First-principles data

DFT-LDA predicts that antipolar orthorhombic (Pbca) Hf0.75Zr0.25O2 with Sr on 6.25% of the cation sites and compensating vacancies on 3.12% of the O sites (stress-free, one quasi-random Hf23Zr7Sr2O62 cell) (remark: not checked against measurements) has a shortest edge of the pseudocubic cell of 4.958 Å, a middle edge of the pseudocubic cell of 5.055 Å and a longest edge of the pseudocubic cell of 5.212 Å.